Calculated properties

* Na2HCl (P4/mmm): DFT-r2SCAN V/N 19 Å³ per atom
* Sn2C5Si (Pmm2): vdW-DF2 V/N 15 Å³ per atom
* Ge6SSe3Te2 (P3m1), +1% isotropic strain within the (0001) plane: DFT-PBEsol V/N 23 Å³ per atom
* ScGaGe (Cmcm): DFT-HSE06 V/N 18 Å³ per atom
* Ru2As3P (Pm), +2.4% isotropic strain within the (001) plane: PET-OMAD-S (machine-learned potential) V/N 17 Å³ per atom
* Na2SnH5F (I4mm): DFT-r2SCAN V/N 12 Å³ per atom
* Hg2Mg3Se4Te (Imm2): MACE-MPA-0 (machine-learned potential) V/N 30 Å³ per atom
* C4Cl6 (C2/m), at 1.5 gigapascals: r2SCAN+D3(BJ) V/N 21 Å³ per atom
* ZnIn4P4Se (R3m): SevenNet-0 (machine-learned potential) V/N 26 Å³ per atom
* In2Ga5Bi7 (R3m): DFT-r2SCAN V/N 34 Å³ per atom
* ZrPt8 (I4/mmm): r2SCAN-L V/N 16 Å³ per atom
* Pd8Se7S (P1): MACE-MPA-0 (machine-learned potential) V/N 21 Å³ per atom
* CoSn (Pm-3m): MS2 V/N 15 Å³ per atom
* Sb8Te3 (R-3m): rev-vdW-DF2 V/N 32 Å³ per atom
* Fe3Al5 (P4/mmm): PET-OMat-S (machine-learned potential) V/N 13 Å³ per atom
* Sc2Al3SiGe (P-1): DFT-PBEsol V/N 17 Å³ per atom
* AgCu2SbTe4 (I-42m): DFT-r2SCAN V/N 30 Å³ per atom
* LaBi (P4/mmm): DFT-r2SCAN V/N 32 Å³ per atom
* TiMoSi2C4 (P3m1): DFT (LDA) V/N 11 Å³ per atom
* Zr8Rh (I4/mmm): BEEF-vdW V/N 22 Å³ per atom
* Zr2TiSn2Se10 (P3m1): HSE06+D3 V/N 26 Å³ per atom
* Li10SiP2Se12 (P42mc): DFT-r2SCAN V/N 22 Å³ per atom
* In5Te6 (C2/m): HSE12s V/N 31 Å³ per atom
* Ti3Co3Ge2Si (P-62m): PET-OMat-S (machine-learned potential) V/N 13 Å³ per atom